DFT results

When MgV4O8 (Imm2) is calculated with HSE06, the net magnetic moment μ is 0.00 Bohr magnetons per atom. When a (151)-oriented FePd5 surface (Cmmm) is calculated with r2SCAN, the WF is 4.80 eV. When a (10-1)-oriented Cu2S5Sr2Th surface (C2/m) is calculated with r2SCAN, the valence band maximum below the vacuum level is 5.13 eV. When Ca2GaZn3 (Cm) is calculated with r2SCAN, the bulk modulus K is 52 GPa. We ran r2SCAN on CeCuAgIn (F-43m) and found that its computed bandgap energy is 0.00 eV. We ran r2SCAN on HfO48Rh16W7 (Fmmm) and found that its E_f is -1.57 eV per atom. When C3N6Sm2 (R-3c) is calculated with r2SCAN+rVV10, the D_calc is 3.67 g/cm^3 and the formation energy with respect to competing phases is 62 meV atom⁻¹. When AlInS3 (P61) is calculated with G0W0 from r2SCAN, before the exciton, the computed QP gap Eg (G₀W₀, no e–h interaction) is 3.91 eV.